1. GeSiCSn (space group P3m1): rev-vdW-DF2 a-axis lattice constant 3.361 angstrom, c-axis length 15.25 angstrom, mass per unit volume 5.152 g/cm³, average nearest-neighbor distance ⟨dNN⟩ 2.205 angstrom
2. Y3Sc2InP6 (space group No. 156): LDA (remark: doubtful: it includes the strain energy of another functional's geometry) formation enthalpy -1.31 eV atom⁻¹